Calculated properties

[r²SCAN] Sb solute at the Σ5(210)[001] STGB in bcc Mo, solute swapped for a Mo atom 0.3 Å from the plane of the boundary, one per 0.89 nm² of boundary area (remark: this method missed its lab check): segregation energy from substitutional solution in bulk molybdenum (negative when the solute is bound) = -0.68 eV